* potassium calcium nitride KCaN [P4/nmm]: r²SCAN net magnetization 0.00 Bohr magnetons per atom
* intermetallic LaPt2Ga [Cmcm]: GGA-PBE mean atomic volume 20.0 Å³ per atom
* lanthanum zirconium antimonide LaZrSb [P4/nmm]: r²SCAN+rVV10 formation energy from the elements -0.98 eV per atom
* Li2CdSiS4 [I-4]: HSEsol net magnetization 0.00 Bohr magnetons per atom
* mercury beryllium chromium fluoride HgBe2CrF6 [C2/m]: r²SCAN+U net magnetization 0.00 Bohr magnetons per atom
* cesium rhenium iodide Cs2ReI6 [Fm-3m]: r²SCAN net magnetization 0.00 Bohr magnetons per atom
* TiNbNi6 [P63/mmc]: r²SCAN net magnetization 0.00 Bohr magnetons per atom
* BaAgSb [P63/mmc]: HSE computed direct band gap 1.09 eV
* intermetallic ScTiRh2 [Fm-3m]: r²SCAN formation energy from the elements -0.90 eV per atom
* NaBa2NCl2 [P-3m1]: GGA-PBEsol net magnetization 0.00 Bohr magnetons per atom
* ZrOF [P4/mmm]: r²SCAN net magnetization 0.00 Bohr magnetons per atom
* barium magnesium molybdenum oxide Ba2MgMoO6 [Fm-3m]: r²SCAN+U formation energy from the elements -2.87 eV per atom